First-principles data

Calculations on the etch step *Zn + *SH + HBr(g) → *Zn-Br + H2S(g) (HBr turning SH into H2S; once the site has reacted with 1 HBr) on zinc-blende-structure ZnS(110), clean (cell area 1.22 nm²) with r²SCAN+rVV10 (remark: the saddle may be that of another motion) yield a Bader charge of the reacting S atom at the transition state of -0.10 e, a Bader charge of the reacting Br atom at the transition state of -0.64 e and a Bader charge of the reacting H atom at the transition state of 0.12 e.